[RPBE on rescaled rev-vdW-DF2 geometries] oxygen replacing one cobalt atom in the outermost layer of the (110) surface of CoSi2 terminated by cobalt and silicon, O moves off-site on relaxation (remark: the same calculation in rev-vdW-DF2 missed its lab check on pure metals): O-for-Co replacement energy (reservoirs: gaseous H2O minus H2, ferromagnetic bulk Co) = 0.57 eV, impurity segregation energy, E(this site) − E(same site type 3.8 Å deep) = -1.68 eV
[r2SCAN on PBEsol geometries] Al3Zr (I4/mmm), randomly placed Al vacancies, D023 structure, 5.8 per 100 lattice sites, or 8% of the Al sites: density of states at the Fermi level = 0.34 states/(eV atom)
[r²SCAN] rock salt GaN with Lu on 33.3% of the cation sites, stress-free, one quasi-random Ga32Lu16N48 cell (remark: not checked against measurements): a lattice parameter = 4.490 Å
[LAK on r2SCAN geometries] amorphous InGaZnO4 of low density (4.75 g/cm³), O atom (bonded to 1 In, 1 Ga and 1 Zn at 1.86 to 2.21 Å), defect-free, quenched sample 8 (remark: such values missed their lab check; a learned potential made the glass): ¹⁷O quadrupole coupling C_Q (eQV_zz/h) = 5.38 MHz
[PBEsol on HSE06 geometries] 4H-silicon carbide, Si interstitial, 4H polytype, charge -1, spin 1/2, about C1 symmetry, nucleus: Si with 4 C at 1.83 to 1.90 Å, 2.76 Å from the atom with the most spin (remark: this charge is never the stable one): spin density integrated over the atom's Voronoi cell = 0.015 electrons
[harmonic transition-state theory on r2SCAN+rVV10//rev-vdW-DF2] surface dissociation step Al(CH3)ClF* + * → Al(CH3)F* + Cl* on Al/Ir-terminated IrAl(110) (remark: the same calculation in rev-vdW-DF2 missed its lab check on barriers): log10(k_1/s⁻¹), forward step, T = 200 °C = 9.7, log10(k_1/s⁻¹), forward step, T = 300 °C = 10.2, log10(k_1/s⁻¹), forward step, T = 400 °C = 10.6, lg(k_rev/s⁻¹) at 300 °C, site-normalised, unit coverages = 10.3, log10 of the reactive sticking probability at 300 °C = 0.0
[r2SCAN+rVV10] organosilicate glass (SiCOH) with two methyl groups to three Si (modelled as Si27C18O45H54), reaction Si-O + HCl → Si-Cl + H-O of one molecule with one Si-O bond, at one 1.63 Å bond picked for a low transition state, with the attacked Si bonded to 3 O and 1 C, and the leaving O to 2 Si at an angle of 140° to the bond, with the molecule beside it, before it reacts (remark: the glass is a bond-switching model): distance between the attacked Si and the leaving O = 1.65 Å, Si–Cl_mol distance at the attacked Si = 3.90 Å, interatomic distance between the reacting molecule's Cl and the migrating H = 1.30 Å, O···H distance (leaving atom to transferred atom) = 1.93 Å
[ωB97M-V//ωB97X-D3(BJ)] gas-phase dissociation ZrF4(SMe2) → ZrF4 + Me2S (remark: not checked against measurements): BDE(0 K) = 0.72 eV
[r²SCAN] amorphous Ga2O3, O atom (bonded to 3 Ga; 2.61 Å from the defect) at an O vacancy holding two H (charge +2; as one H on metal and a hydroxyl; the missing O was bonded to 3 Ga; nearest metals Ga at 1.8 Å, Ga at 1.8 Å, Ga at 2.6 Å, Ga at 3.1 Å and Ga at 3.5 Å) (remark: not checked against measurements; a learned potential made the glass; without the cell's charged background, about 0.2 eV higher per unit of positive charge; with the core hole its sign may differ): initial-state O 1s core-level binding energy shift relative to the O average in the defect-free film = 0.08 eV, ΔE_B(O 1s, initial state) with respect to the same site in the defect-free cell = 0.06 eV
[r2SCAN+rVV10] HfCl4 adsorbed on fluorinated hexagonal La2O3(0001), with 15.0 F per nm², intact molecule, surface coverage 0.83 nm^-2 (remark: one of several forms of this termination; the surface is metastable, as it has a lower form; a bond of the surface opens): E_def(surface) = 2.76 eV, distortion energy of the adsorbate, E_dist,ads = 1.61 eV, interaction energy between the deformed adsorbate and the deformed surface = -6.50 eV, adsorption energy contribution from nonlocal vdW correlation = -0.59 eV, ΔZPE of adsorption = 0.02 eV, largest harmonic wavenumber of the adsorbed species = 400 1/cm
[r²SCAN] wurtzite AlN alloyed with Mg and Si at 16.7% and 16.7% of the cation sites, respectively, (0001) thin film under +1% biaxial strain, one quasirandom Al32Mg8Si8N48 supercell (remark: not checked against measurements): longitudinal bulk acoustic wave velocity along the c axis, open circuit = 10.51 km s⁻¹
[PBEsol] La/Si co-doped Hf0.5Zr0.5O2 (12.5/6.25 cat.%, antipolar o-phase, Pbca) with 3.12% of its O sites vacant for charge balance, σ = 0, single SQS configuration, Hf13Zr13La4Si2O62 (remark: not checked against measurements): minimum pseudocubic lattice parameter = 5.071 Å, middle pseudocubic lattice parameter = 5.137 Å, length of the longest pseudocubic cell edge = 5.284 Å
[ωB97M-V/SMD//B3LYP-D4 with no outer waters and a literature proton hydration energy] aqueous acid–base equilibrium [Sn(HO2)(OH)3(H2O)2] ⇌ H⁺ + [Sn(HO2)(OH)4(H2O)]⁻, ligand, in any protonation state: peroxide (remark: this method missed its lab check; the method's mean absolute error on like measurements is 4.1 log units): negative base-10 logarithm of the acid dissociation constant at 25 °C = 2.9, ΔG°_rxn(25 °C) = 16.3 kJ/mol
[PBEsol] substitutional Bi at the Σ5(210)[001] symmetric tilt grain boundary in fcc Al, Bi boundary coverage Γ = 1/(0.18 nm²), extension normal to the boundary at 0 K with the in-plane lattice clamped, bicrystal with 32 sites, least width 4.0 Å and 15 Å between adjacent boundaries (remark: not checked against measurements): last normal stress before it first gives way = 6.3 GPa
[PBE0-D3(BJ) on r2SCAN+rVV10 geometries] amorphous Al2O3, reaction Al-O + H2S → Al-SH + H-O of one molecule with one Al-O bond, at one 1.82 Å bond picked as typical, with the attacked Al bonded to 5 O, and the leaving O to 3 Al at angles of 118° and 132° to the bond (remark: barely checked against measurements; a learned potential made the glass; other bonds change too; probably about 0.2 eV too low, to judge by coupled cluster on molecules; the search is unsure in glasses with a metal; the attacked bond doesn't fully break; includes a lasting rearrangement of the glass): energy of the transition state with respect to the separated reactants (free molecule and glass) = 4.06 eV
[RPBE//rev-vdW-DF2] reaction Ni(Me-amd)2* → Ni(Me-amd)* + Me-amd* on Si-terminated NiSi2(111), Me-amd: N,N'-dimethylacetamidinate: energy barrier for the surface reaction from the adsorbed initial state = 0.47 eV, E_TS relative to the gas-phase reactant = -1.39 eV